Simulation summary

vdW-DF-cx gives Mg2C (space group Fm-3m) a Poisson's ratio (Hill average) of 0.164, a longitudinal speed of sound in a polycrystal of 8.851 km/s, a transverse speed of sound in a polycrystal of 5.610 km/s and an elastic Debye temperature of 764.1 K.
DFT-PBEsol gives IrV4Nb (space group F-43m) a Poisson's ratio (Hill average) of 0.337, a longitudinal speed of sound in a polycrystal of 5.851 km/s, a transverse speed of sound in a polycrystal of 2.902 km/s and an elastic Debye temperature of 404.1 K.
DFT (r2SCAN) predicts that Pt7Ge (space group Fm-3m) has a Poisson's ratio (Hill average) of 0.411, a longitudinal speed of sound in a polycrystal of 4.019 km/s, a transverse speed of sound in a polycrystal of 1.564 km/s and an elastic Debye temperature of 212.7 K.
DFT-PBEsol predicts that cubic perovskite NiTlF3 (remark: not the ground state) has a Poisson's ratio (Hill average) of 0.321, a longitudinal speed of sound in a polycrystal of 4.179 km/s, a transverse speed of sound in a polycrystal of 2.146 km/s and an elastic Debye temperature of 300.6 K.
GFN1-xTB (tight binding) gives ordered Ge0.875Si0.125 (space group P-43m) a Poisson's ratio (Hill average) of 0.291, a Vickers hardness (empirical estimate) of 5.111 GPa, a longitudinal speed of sound in a polycrystal of 4.976 km/s, a transverse speed of sound in a polycrystal of 2.702 km/s and an elastic Debye temperature of 311.1 K.
DFT (r2SCAN) predicts that Cs2KInF6 (space group Fm-3m) (on the lattice of Cs2KNiF6) has a Poisson's ratio (Hill average) of 0.340, a longitudinal speed of sound in a polycrystal of 4.586 km/s, a transverse speed of sound in a polycrystal of 2.260 km/s and an elastic Debye temperature of 290.0 K.
DFT (r2SCAN) gives A15 PtV3 a Poisson's ratio (Hill average) of 0.298, a longitudinal speed of sound in a polycrystal of 6.021 km/s, a transverse speed of sound in a polycrystal of 3.229 km/s and an elastic Debye temperature of 448.9 K.
DFT-PBEsol gives Sc3ZrN4 (space group Pm-3m) a Poisson's ratio (Hill average) of 0.195, a longitudinal speed of sound in a polycrystal of 9.499 km/s, a transverse speed of sound in a polycrystal of 5.845 km/s and an elastic Debye temperature of 855.4 K.
DFT-PBEsol predicts that Hf4BO3 (space group Pm-3m) has a Poisson's ratio (Hill average) of 0.311, a longitudinal speed of sound in a polycrystal of 5.027 km/s, a transverse speed of sound in a polycrystal of 2.633 km/s and an elastic Debye temperature of 384.5 K.
optB86b-vdW gives IrTa7 (space group Im-3m) a Poisson's ratio (Hill average) of 0.387, a longitudinal speed of sound in a polycrystal of 4.112 km/s, a transverse speed of sound in a polycrystal of 1.763 km/s and an elastic Debye temperature of 229.4 K.
BEEF-vdW predicts that CaIn2O4 (calcium indium oxide) (space group Fd-3m) has a Poisson's ratio (Hill average) of 0.351, a longitudinal speed of sound in a polycrystal of 5.609 km/s, a transverse speed of sound in a polycrystal of 2.687 km/s and an elastic Debye temperature of 365.1 K.
DFT-PBEsol predicts that rocksalt lanthanum monosulphide (lattice fixed to that of ThS) has a Poisson's ratio (Hill average) of 0.330, a longitudinal speed of sound in a polycrystal of 5.518 km/s, a transverse speed of sound in a polycrystal of 2.781 km/s and an elastic Debye temperature of 328.4 K. In the lab, unstrained LaS (NaCl type, Fm-3m) shows a Debye temperature of 276 K (calorimetric, from specific heat at helium temperatures).
PBEsol+D3(BJ)-ATM predicts that SrGeCl6 (space group Fm-3m) has a Poisson's ratio (Hill average) of 0.359.
BEEF-vdW gives La2Ni2O7 (space group Fd-3m) a Poisson's ratio (Hill average) of 0.306, a longitudinal speed of sound in a polycrystal of 6.247 km/s, a transverse speed of sound in a polycrystal of 3.305 km/s and an elastic Debye temperature of 472.1 K.
hybrid DFT (HSE06) predicts that PdZr3 (space group Pm-3n) has a Poisson's ratio (Hill average) of 0.408, a longitudinal speed of sound in a polycrystal of 4.443 km/s, a transverse speed of sound in a polycrystal of 1.751 km/s and an elastic Debye temperature of 216.1 K.
HSE12s gives ZnRh7 (space group Fm-3m) a Poisson's ratio (Hill average) of 0.277, a longitudinal speed of sound in a polycrystal of 6.121 km/s, a transverse speed of sound in a polycrystal of 3.398 km/s and an elastic Debye temperature of 474.7 K.
vdW-DF2 gives AlTlCs2Cl6 (space group Fm-3m) a Poisson's ratio (Hill average) of 0.351, a longitudinal speed of sound in a polycrystal of 3.333 km/s, a transverse speed of sound in a polycrystal of 1.595 km/s and an elastic Debye temperature of 167.8 K.
hybrid DFT (HSE06) gives RhCoTa4 (space group F-43m) (remark: not the ground state; doubtful) a Poisson's ratio (Hill average) of 0.322, a longitudinal speed of sound in a polycrystal of 4.379 km/s, a transverse speed of sound in a polycrystal of 2.244 km/s and an elastic Debye temperature of 291.2 K.
SevenNet-0 (machine-learned potential) predicts that Lu3TiO (space group Pm-3m) has a Poisson's ratio (Hill average) of 0.277, a longitudinal speed of sound in a polycrystal of 3.670 km/s, a transverse speed of sound in a polycrystal of 2.039 km/s and an elastic Debye temperature of 248.9 K.
HSE06+D3 gives Rn (space group Fm-3m) (relaxed from fcc) a Poisson's ratio (Hill average) of 0.269.
hybrid DFT (HSE06) gives ZnPo (zinc polonide) (space group F-43m) a Poisson's ratio (Hill average) of 0.295, a longitudinal speed of sound in a polycrystal of 3.053 km/s, a transverse speed of sound in a polycrystal of 1.647 km/s and an elastic Debye temperature of 172.3 K.
hybrid DFT (HSE06) gives AlRh4Nb (space group F-43m) a Poisson's ratio (Hill average) of 0.355, a longitudinal speed of sound in a polycrystal of 5.897 km/s, a transverse speed of sound in a polycrystal of 2.797 km/s and an elastic Debye temperature of 380.0 K.
PET-OMAD-S (machine-learned potential) gives HgCd2Te3 (space group Cm) (on the lattice of HgZn2Te3) a Poisson's ratio (Hill average) of 0.376, a longitudinal speed of sound in a polycrystal of 2.684 km/s, a transverse speed of sound in a polycrystal of 1.198 km/s and an elastic Debye temperature of 129.5 K.
DFT (r2SCAN) predicts that SrCoSb (space group P63/mmc) has a Poisson's ratio (Hill average) of 0.306, a longitudinal speed of sound in a polycrystal of 4.137 km/s, a transverse speed of sound in a polycrystal of 2.187 km/s and an elastic Debye temperature of 248.5 K.